Compound	Symmetry	Case	Functional	Remark	Acceptor level (-1/0) above Ev [eV]	Acceptor level (-1/0) below Ec [eV]	Double acceptor level (-2/-1) above Ev [eV]	Double acceptor level (-2/-1) below Ec [eV]
ZnMg2S3	Cc	Zn on the S site (ZnS), Wyckoff site 4a, x = 0.38, y = 0.08, z = 0.13	DD-RSH-CAM	further charges may be stable	4.26	0.79	5.00	0.05